Q: What does DFT (PBEsol) give for AlBNSb in P3m1, no. 156?
A: The volume per atom is 14.5 Å³ per atom.